DFT results

DFT (PBEsol) run on Pd4Ni2Ge2Si (Amm2, no. 38), (010) facet, 16.3 Å slab finished: density of states within about 0.2 eV of the Fermi level = 0.326 states/eV per atom
MS-PBEl run on MgAg8In2 (C2/m, no. 12), (100) facet, 13.9 Å slab (remark: doubtful) finished: density of states within about 0.2 eV of the Fermi level = 0.303 states/eV per atom